Task: estimate the r2SCAN+U+rVV10 result for PbTiO2 in C2/m.
Answer: density 7.22 g/cc, ΔE vs. competing phases 45 meV atom⁻¹ and total DOS at the Fermi energy 0.17 per eV per atom

Q: What does r2SCAN+rVV10 give for Cu2Be2GeO5 in P21/m?
A: The density is 5.51 g/cc, the ΔE vs. competing phases is 64 meV atom⁻¹ and the cohesive energy per atom is 5.31 eV/atom.

Task: estimate the r²SCAN result for SrNb in P-3m1.
Answer: density 3.79 g/cc, ΔE vs. competing phases 245 meV atom⁻¹, cohesive energy per atom 3.87 eV/atom and total DOS at the Fermi energy 1.07 per eV per atom

Task: estimate the r2SCAN+rVV10 result for Ag4PtSe3 in P-1, No. 2.
Answer: density 9.10 g/cc, ΔE vs. competing phases 43 meV atom⁻¹ and cohesive energy per atom 3.53 eV/atom